| Crystal | Symmetry | Method | Surface energy [J/m²] |
|---|---|---|---|
| orthorhombic RbLiN<sub>2</sub>O<sub>6</sub> (210) | P2<sub>1</sub>2<sub>1</sub>2<sub>1</sub> | DFT-r2SCAN | 0.21 |
| Nb$_{4}$Fe$_{5}$Sb$_{4}$(221) surface | P$\bar{4}$3m, cubic | DFT-r2SCAN | 1.71 |
| Ti$_{4}$MnInGaAl(110) surface | Pmmm, orthorhombic | DFT-r2SCAN | 1.57 |
| TiCr$_{3}$Al$_{2}$(20$\bar{2}$1) surface | P$\bar{3}$m1, trigonal | DFT-r2SCAN | 2.01 |
| Ba$_{2}$Si(BF$_{4}$)$_{2}$F$_{6}$(11$\bar{2}$0) surface | R3, rhombohedral | DFT-r2SCAN | 0.28 |
| CdMnGeO$_{4}$(100) surface | Imma, orthorhombic | r2SCAN+U+rVV10 | 1.19 |
| HfTa$_{2}$C$_{2}$(01$\bar{1}$5) surface | R$\bar{3}$m, rhombohedral | DFT-r2SCAN | 2.30 |
| TcO$_{2}$(201) surface | P4$_{2}$/mnm, tetragonal | DFT-r2SCAN | 1.94 |
| ordered CdTe$_{0.5}$S$_{0.5}$(102) surface | I$\bar{4}$2d, tetragonal | r2SCAN+rVV10 | 0.45 |
| Na$_{2}$Mg$_{3}$Pb$_{2}$(101) surface | P$\bar{4}$2c, tetragonal | DFT-r2SCAN | 0.45 |
| LaGaAl(11$\bar{2}$4) surface | P6/mmm, hexagonal | DFT-r2SCAN | 1.13 |
| Ti$_{2}$MoFe$_{6}$(213) surface | I4$_{1}$/amd, tetragonal | DFT-r2SCAN | 2.61 |